Computed values

r²SCAN predicts that cubic Pd₆Zn₂B (space group Fm3̄m) has a density of 10.25 g/cm³, an energy above competing phases of 2 meV/atom, a cohesive energy of 4.16 eV/atom and a states at Fermi level of 0.26 per eV per atom.
r²SCAN predicts that triclinic K₂NaAlO₃ (space group P1̄) has a density of 2.73 g/cm³ and a cohesive energy of 4.32 eV/atom.
r²SCAN gives cubic LaAu (space group Pm3̄m) a density of 10.39 g/cm³, an energy above competing phases of 63 meV/atom, a cohesive energy of 4.51 eV/atom and a states at Fermi level of 0.76 per eV per atom.
r2SCAN+U gives Fe7Ti3O15 (space group Cc) a density of 4.95 g/cm³ and an energy above competing phases of 30 meV/atom.
r²SCAN gives Ti2BC (space group Cmcm) a density of 4.68 g/cm³, an energy above competing phases of 34 meV/atom, a cohesive energy of 6.74 eV/atom and a states at Fermi level of 0.36 per eV per atom.
r2SCAN+rVV10 gives cubic Cs₂HgTe (space group Fm3̄m) a density of 5.68 g/cm³, an energy above competing phases of 12 meV/atom and a cohesive energy of 2.14 eV/atom.
r2SCAN+U predicts that rhombohedral Ba₃Mn₂RuO₉ (space group R3m) has a density of 6.34 g/cm³ and an energy above competing phases of 12 meV/atom.
rev-vdW-DF2 gives orthorhombic GeTe₃ (space group Pmm2) a density of 6.20 g/cm³, an energy above competing phases of 58 meV/atom and a states at Fermi level of 0.36 per eV per atom.
r²SCAN predicts that orthorhombic DyNiAl₂ (space group Cmcm) has a density of 6.50 g/cm³, an energy above competing phases of -33 meV/atom and a states at Fermi level of 0.39 per eV per atom.
r²SCAN gives chalcopyrite BeSiAs2 (space group I-42d) a density of 4.10 g/cm³, an energy above competing phases of -118 meV/atom and a cohesive energy of 3.85 eV/atom.
r2SCAN+rVV10 predicts that TlYTe4 (space group P4/nbm) has a density of 6.76 g/cm³, an energy above competing phases of 8 meV/atom and a cohesive energy of 3.61 eV/atom.
r²SCAN gives cubic Ni₂Zn₃Si (space group Fd3̄m) a density of 7.64 g/cm³, an energy above competing phases of -22 meV/atom, a cohesive energy of 3.39 eV/atom and a states at Fermi level of 0.28 per eV per atom.
r²SCAN predicts that K-phase YSiO₂N (space group C2/c) has a density of 4.17 g/cm³, an energy above competing phases of -1 meV/atom and a cohesive energy of 6.73 eV/atom.
r2SCAN+rVV10 predicts that Tl2S3 (space group Cmc21) has a density of 6.44 g/cm³, an energy above competing phases of 14 meV/atom and a cohesive energy of 3.04 eV/atom.
r²SCAN predicts that monoclinic La₃Mn₂S₆Br (space group P2₁) has a density of 4.53 g/cm³, an energy above competing phases of 81 meV/atom and a cohesive energy of 5.06 eV/atom.
r2SCAN+rVV10 gives rhombohedral ScIn₃S₆ (space group R3) a density of 4.43 g/cm³, an energy above competing phases of 29 meV/atom and a cohesive energy of 4.17 eV/atom.
r²SCAN gives orthorhombic WMn₂B₄ (space group Immm) a density of 9.37 g/cm³, an energy above competing phases of 37 meV/atom, a cohesive energy of 5.99 eV/atom and a states at Fermi level of 0.30 per eV per atom.
r²SCAN gives hexagonal Mg₃BN₃ (space group P6₃/mmc) a density of 2.41 g/cm³, an energy above competing phases of 16 meV/atom and a cohesive energy of 4.71 eV/atom. In experiments on it, the density is 2.4 g/cm³ (hexagonal, Mg3BN3(I), low-pressure phase, calculated from lattice parameters).
r²SCAN predicts that tetragonal RhAl₈ (space group I4/mmm) has a density of 3.85 g/cm³, an energy above competing phases of 89 meV/atom, a cohesive energy of 4.02 eV/atom and a states at Fermi level of 0.50 per eV per atom.
r²SCAN gives orthorhombic ScNiSi₃ (space group Cmmm) a density of 4.14 g/cm³, an energy above competing phases of -22 meV/atom, a cohesive energy of 5.18 eV/atom and a states at Fermi level of 0.24 per eV per atom. Measurements on ScNiSi3 (Amm2) find a density of 4.09 g/cm³ (measured density).
r2SCAN+rVV10 predicts that cubic KMgCl₃ (space group Pm3̄m) has a density of 2.34 g/cm³, an energy above competing phases of 24 meV/atom and a cohesive energy of 3.60 eV/atom. As measured, KMgCl3 (phase not stated) has a density of 2.2 g/cm³.
r²SCAN gives YMoC2 (space group Pnma) a density of 6.66 g/cm³, an energy above competing phases of 29 meV/atom, a cohesive energy of 6.61 eV/atom and a states at Fermi level of 0.33 per eV per atom.
r²SCAN gives tetragonal CePd₂GaSi (space group P4/nmm) a density of 8.12 g/cm³, an energy above competing phases of -14 meV/atom, a cohesive energy of 4.84 eV/atom and a states at Fermi level of 0.68 per eV per atom.
r²SCAN predicts that monoclinic Ba₂B₂O₅ (space group P2₁/c) has a density of 4.38 g/cm³, an energy above competing phases of 4 meV/atom and a cohesive energy of 6.38 eV/atom.
r2SCAN+U gives rhombohedral CuTaO₃ (space group R3̄c) a density of 8.78 g/cm³ and an energy above competing phases of 47 meV/atom.
r2SCAN+rVV10 gives orthorhombic ZnSnN₂ (space group Pna2₁) a density of 6.59 g/cm³, an energy above competing phases of -107 meV/atom and a cohesive energy of 3.84 eV/atom.
r2SCAN+U predicts that monoclinic V₃(PO₄)₄ (space group P2₁/c) has a density of 3.07 g/cm³ and an energy above competing phases of 23 meV/atom.
r2SCAN+U predicts that Ni2FeSbO6 (space group R3) has a density of 6.20 g/cm³ and an energy above competing phases of 21 meV/atom.
r²SCAN gives YIn3Se6 (space group R3) a density of 5.65 g/cm³, an energy above competing phases of 68 meV/atom and a cohesive energy of 3.65 eV/atom.
r²SCAN gives C14 ZrAl2 (space group P63/mmc) a density of 4.57 g/cm³, an energy above competing phases of -55 meV/atom, a cohesive energy of 4.90 eV/atom and a states at Fermi level of 0.30 per eV per atom. As measured, ZrAl2 (P63/mmc) has a density of 4.561 g/cm³ (X-ray density).
r²SCAN predicts that rhombohedral Ca₃Ni₇C₂ (space group R3̄m) has a density of 5.89 g/cm³, an energy above competing phases of 23 meV/atom, a cohesive energy of 4.65 eV/atom and a states at Fermi level of 0.31 per eV per atom.
r²SCAN gives monoclinic PbZrO₄ (space group P2/c) a density of 7.64 g/cm³, an energy above competing phases of 35 meV/atom and a cohesive energy of 5.63 eV/atom.